[a photovoltaic cell's simulation (drift-diffusion, with HSE06's gap and AMSET on r2SCAN's bands)] HgZnSeS (R3m): light-to-electricity conversion efficiency under the lamp = 11.6 %, J–V curve fill factor under lamp irradiation = 65 %, short-circuit current per unit incident power under lamp illumination = 448 mA/W, V_oc under lamp light = 0.40 V
[a photovoltaic cell's simulation (drift-diffusion, with G0W0's gap and AMSET on r2SCAN's bands)] ilmenite-type TiSnO3 (R-3), light: lamp, lifetime: 1, gap: G0W0, bands: semilocal: light-to-electricity conversion efficiency under the lamp = 1.2 %, V_oc under lamp light = 1.06 V, short-circuit current per unit incident power under lamp illumination = 14 mA/W, J–V curve fill factor under lamp irradiation = 80 %
[a photovoltaic cell's simulation (drift-diffusion, with G0W0's gap and AMSET on r2SCAN's bands)] irarsite (IrAsS) (P213), light: lamp, lifetime: 1, gap: G0W0, bands: semilocal: light-to-electricity conversion efficiency under the lamp = 2.03 %, V_oc under lamp light = 1.06 V, short-circuit current per unit incident power under lamp illumination = 24 mA/W, J–V curve fill factor under lamp irradiation = 81 %
[a photovoltaic cell's simulation (drift-diffusion, with HSE06's gap and AMSET on r2SCAN's bands)] Mg2Cd3TeS4 (I-4m2): light-to-electricity conversion efficiency under the lamp = 22.7 %, J–V curve fill factor under lamp irradiation = 75 %, short-circuit current per unit incident power under lamp illumination = 423 mA/W, V_oc under lamp light = 0.72 V
[a photovoltaic cell's simulation (drift-diffusion, with HSE06's gap and AMSET on r2SCAN's bands)] orthorhombic silicon diarsenide: light-to-electricity conversion efficiency under the lamp = 17.7 %, J–V curve fill factor under lamp irradiation = 72 %, short-circuit current per unit incident power under lamp illumination = 449 mA/W, V_oc under lamp light = 0.55 V
[a photovoltaic cell's simulation (drift-diffusion, with HSE06's gap and AMSET on r2SCAN's bands)] chalcopyrite BeGeP2: light-to-electricity conversion efficiency under the lamp = 1.14 %, J–V curve fill factor under lamp irradiation = 67 %, short-circuit current per unit incident power under lamp illumination = 38 mA/W, V_oc under lamp light = 0.45 V
[a photovoltaic cell's simulation (drift-diffusion, with HSE06's gap and AMSET on r2SCAN's bands)] ZnIn2SnO6 (R3), light: lamp, lifetime: 1, gap: HSE06, bands: semilocal: light-to-electricity conversion efficiency under the lamp = 0 %, V_oc under lamp light = 1.59 V, short-circuit current per unit incident power under lamp illumination = 0 mA/W, J–V curve fill factor under lamp irradiation = 56 %